Simulation summary

calcium-doped Hf<sub>0.5</sub>Zr<sub>0.5</sub>O<sub>2</sub>, monoclinic P21/c polymorph, 3.12% cation-site substitution, 1.56% of O sites vacant as compensation, +2% biaxial strain relative to the polar phase's (111) plane, lowest-energy orientation for this phase, one Zr<sub>16</sub>Hf<sub>15</sub>CaO<sub>63</sub> SQS cell
functional: r2SCAN+rVV10
effective coordination of Ca atoms: 5.9
average bond length l<sub>av</sub> of Ca: 2.280 Å
effective coordination of Hf atoms: 6.6
average bond length l<sub>av</sub> of Hf: 2.123 Å
effective coordination of Zr atoms: 6.6
average bond length l<sub>av</sub> of Zr: 2.136 Å